Calculations on TiNiZn₃ in Pm3̄m with r2SCAN meta-GGA yield an enthalpy of formation of -0.27 eV per atom.
Calculations on Y₂Cu₂Sn in P4/mbm with MS2 yield an enthalpy of formation of -0.49 eV per atom.
With r2SCAN meta-GGA, we obtain for potassium tellurite in P3̄ an enthalpy of formation of -1.64 eV per atom.
With r2SCAN meta-GGA, we obtain for MgNi₂Sn₂ in Pmmn an enthalpy of formation of -0.24 eV per atom.
Calculations on Cu₂ScTe₃ in C2/m with r2SCAN meta-GGA yield an enthalpy of formation of -0.64 eV per atom.
Calculations on Hf₂GaN in P6₃/mmc with r2SCAN meta-GGA yield an enthalpy of formation of -1.22 eV per atom.
With r2SCAN meta-GGA, we obtain for Sc5Pt2Bi in I4/mcm an enthalpy of formation of -0.96 eV per atom.
With r2SCAN+rVV10, we obtain for AgAlSnS₄ in I4̄ an enthalpy of formation of -0.70 eV per atom.
With r2SCAN meta-GGA, we obtain for Pd₃Ge₂ in Cmcm an enthalpy of formation of -0.44 eV per atom.
Calculations on tetragonal scheelite bismuth vanadate in I4₁/a with r2SCAN meta-GGA yield an enthalpy of formation of -2.12 eV per atom.
With r2SCAN meta-GGA, we obtain for Cu₆ZnAl₃ in P2₁/m an enthalpy of formation of -0.20 eV per atom.
With r2SCAN+rVV10, we obtain for HfSBr in R3m an enthalpy of formation of -1.53 eV per atom.
Calculations on rubidium iodate in R3m with HSE06+D3 yield an enthalpy of formation of -0.97 eV per atom.
With r2SCAN meta-GGA, we obtain for Ti₁₀Si₃As₃ in P6̄2m an enthalpy of formation of -0.89 eV per atom.
Calculations on Cd₂Ge₃O₈ in P4₃32 with r2SCAN meta-GGA yield an enthalpy of formation of -1.65 eV per atom.
Calculations on antiperovskite La₃AlN in Pm3̄m with r2SCAN+rVV10 yield an enthalpy of formation of -0.91 eV per atom.